Computed values

DFT-PBEsol predicts that rutile TiO2 with 3 Sc substituting for Ti and 1 Sc interstitial per 16 formula units (lowest arrangement found, stress-free, space group P1, the ideal rutile cell's axes a ≤ b) (remark: the same calculation in r2SCAN+rVV10 missed its lab check; the rutile cell can't hold a distortion that may lower it; undoped rutile TiO2 comes out much too soft) has a polar soft-mode frequency ωSM along a of 167 cm⁻¹, a soft-mode wavenumber along b of 167 cm⁻¹, a soft-mode frequency ωs in the c direction of 88 cm⁻¹, a ratio of the soft-mode dielectric strength to the ionic permittivity along a of 0.15, a Δε_soft/ε_ion along b of 0.12 and a proportion of the ionic dielectric response along c arising from the soft phonon of 0.14.

ωB97M-V/SMD//B3LYP-D4 gives aqueous-phase rupture of the Ti–N linkage in Ti(OH)3-NHTi(OH)3, a molecular model of surface-oxidised titanium nitride, by H2O2 whose O–O bond stays unbroken (3 further explicit waters, etchant at 1 mol/L, a path on which the metal first binds the new group) (remark: this method missed its lab check; in ωB97M-V/SMD it lies below a neighboring minimum, so is no barrier from that side; includes the metal's uptake of water; the metal may hold too few waters; forms with a further bridge, which can be much lower, were left out) a ΔG(TS3) vs. separated reactants (Ti–O formation, H transfer, 25 °C) of -25.6 kJ mol⁻¹.

HISS gives near-interfacial nitrogen vacancy in the Si3N4/Si(001) system (0.1 Å into the Si from interface 1, at a site bonded to 3 Si) (remark: one site in one model; the same calculation in HSE06 missed its lab check) an effective U for charge state 0 of 0.63 eV.

transition-state theory on rev-vdW-DF2//r2SCAN+rVV10 gives the reaction HfCl4 → HfCl3* + Cl* at a full inhibitor layer of bis(dimethylamino)dimethylsilane (bound by SiMe2(NMe2)2 + H* → SiC4H12N* + C2H7N; 1.9 per nm²), less one molecule per cell, on model Ru native oxide: disordered RuO2 overlayer on Ru(0001), 3.8 OH per nm² (1.57 nm² cell, gas at 10 Pa) (remark: not checked against measurements; its electronic state is in doubt; one patch of a glass that a learned potential made; with estimated vibrations) an Ea(from adsorbed state, 250 °C) in the Arrhenius rate law of 0.08 eV, a log10 of the surface reaction rate constant relative to the adsorbed state, k in s⁻¹, T = 250 °C of 12.4, a log10(k_rev/s⁻¹) at 250 °C of 3.8 and a log10 of the reaction probability per surface collision at 250 °C of 0.0.

r2SCAN with HSE06 band edges gives Hf replacing Y (HfY) in C-type yttrium sesquioxide (on the 24d site with 6 O neighbours at a mean 2.28 Å, in the growth that favours it most, with chemical potentials relative to the elements of -0.04 eV for Hf and -0.99 eV for Y) (remark: a lower state may be missing; not checked against measurements) an energy of formation for net charge +1 with the electron chemical potential at the VBM of -4.34 eV and a ΔHf (EF = E_VBM + Eg/2) of -1.51 eV.

harmonic transition-state theory on rev-vdW-DF2 predicts that the reaction cyclo[C(CH(CH3)2)CH(O)CHC(CH3)CHCH]* → cymene* + O* on Ru(0001) (cymene: p-cymene) (remark: this method missed its lab check on barriers) has a log10(kf/s⁻¹) at 200 °C of 6.9, a log10(kf/s⁻¹) at 300 °C of 8.1, a log10(kf/s⁻¹) at 400 °C of 8.9 and a log10 kb (s⁻¹ per site, unit coverages) at 300 °C of -5.3.

PBEsol (partly with r2SCAN force constants) + T-matrix and Boltzmann transport predicts that H replacing N (HN) in beta-trisilicon tetranitride (2c (on the threefold axis) N site, neutral, H relaxed off the site, averaged over directions) (remark: the same calculation in r2SCAN missed its lab check; this method makes the pure crystal's conductivity far too high; rough, as an atom is too loosely held to be harmonic) has a lattice thermal conductivity (LTC) with 1 × 10^17 defects/cm^3 at T = 300 K of 162 W/m-K, a phonon thermal conductivity at 300 K and a defect density of 1 × 10¹⁸ cm⁻³ of 158 W/m-K, a κ_lat(300 K) at a defect concentration of 1×10¹⁹ cm⁻³ of 131 W/m-K and a lattice thermal conductivity at 300 K for a defect concentration of 1 × 10²⁰ cm⁻³ of 62.8 W/m-K.

r2SCAN+rVV10 gives one In atom on ideal, vacancy-free freestanding monolayer graphene (where it lands, in a periodic sheet of 72 atoms) a work function on the side with the atom of 3.06 eV.